First-principles data

1. Li3NbO4 (I4/mmm), +1.5% biaxial strain in the (110) plane: DFT (r2SCAN) lowest optical phonon at the zone centre (negative if imaginary) -171.6 cm⁻¹, mean electronic relative permittivity 4.484, long-wavelength refractive index (mean over directions) 2.118